Calculated properties

When BiSeI in Pmmn, orthorhombic is calculated with derived from perturbation theory for the dielectric response (r²SCAN), the maximum refractive index n over all polarization directions is 4.63 and the average Born effective charge of Bi is 6.01 e.
We ran derived from perturbation theory for the dielectric response (r²SCAN) on Pb3KSbTe5 in R3m, rhombohedral and found that its maximum refractive index n over all polarization directions is 4.48 and its average Born effective charge of Sb is 6.86 e.
We ran derived from perturbation theory for the dielectric response (r²SCAN) on the thallium lead indium sulfide TlPb2InS4 in Cmmm, orthorhombic and found that its maximum refractive index n over all polarization directions is 3.51 and its average Born effective charge of In is 4.25 e.
We ran derived from perturbation theory for the dielectric response (r²SCAN) on Bi2AuGeSe5 in P2/m and found that its maximum refractive index n over all polarization directions is 4.81 and its average Born effective charge of Ge is 4.90 e.